DFT results

1. gas-phase protolysis MoCp(CO)2(NO) + CH3OH → Mo(CH3O)(CO)2(NO) + CpH: transition-state theory with Eckart tunneling on ωB97M-V//ωB97X-D3(BJ) (remark: this method missed its lab check on rates) log10 of the per-collision reaction probability at 100 °C in the high-pressure limit -24.3, log10 of the per-collision reaction probability at 200 °C in the high-pressure limit -20.4, log10 of the per-collision reaction probability at 300 °C in the high-pressure limit -17.7, log10 of the per-collision reaction probability at 400 °C in the high-pressure limit -15.9